Computed values

HSE06+D3(BJ) predicts that NbWMoSe6 in Cm (at 2 GPa) has a calculated energy band gap of 0.0 eV.